Simulation summary

Within r²SCAN, PrRu3B2 in P6/mmm (remark: metallic, and in good metals electrons carry most of the heat) is found to have a κ$_e$ (Wiedemann–Franz, 300 K) of 21 W/(m K), a bulk modulus divided by modulus of rigidity of 2.10, a speed of longitudinal sound waves of 6.23 km/s, a transverse sound velocity of 3.36 km/s, an average speed of sound of 3.75 km/s, a θ$_D$ of 469 K and a κ$_L$,min of 1.3 W/(m K).
KNdTe2 in R-3m was studied in r²SCAN+rVV10 shifted to the HSE06 gap, where its refractive index perpendicular to the c axis at 589 nm equals 2.94 and its n$_c$(589 nm) equals 2.60.